Simulation summary

Task: estimate the r²SCAN result for oxygen on Rh(111) at +3% strain (remark: may be unconverged).
Answer: work function change at 1/4 ML 0.36 eV

Q: What does r²SCAN (k points: 12) give for oxygen on a monolayer of Re on Ni on Pd(111) at -3% strain (remark: may be unconverged)?
A: The work function change at 1/4 ML is -0.11 eV.

Q: What does r²SCAN give for O on Re/Pt/Re(0001) (ε = +1%) (remark: may be unconverged)?
A: The work function change at 1/4 ML is -0.08 eV.

Task: estimate the the mean of r²SCAN and BEEF-vdW result for oxygen on Co(0001) at -3% strain (remark: may be unconverged).
Answer: work function change at 1/4 ML 0.83 eV

Task: estimate the r²SCAN result for oxygen on a monolayer of Re on Pd on Re(0001) at -2% strain (remark: may be unconverged).
Answer: work function change at 1/4 ML -0.01 eV

Task: estimate the r²SCAN result for the -2%-strained Os/Pt/Re(0001) surface (one Os layer) with adsorbed oxygen (remark: may be unconverged).
Answer: work function change at 1/4 ML 0.01 eV

Q: What does r²SCAN give for the -2%-strained Re/Zn/Pd(111) surface (one Re layer) with adsorbed oxygen (remark: may be unconverged)?
A: The work function change at 1/4 ML is 0.00 eV.

Q: What does the mean of r²SCAN and BEEF-vdW give for oxygen on a monolayer of Ni on Cu(111) at +1.2% strain (remark: may be unconverged)?
A: The work function change at 1/4 ML is 0.74 eV.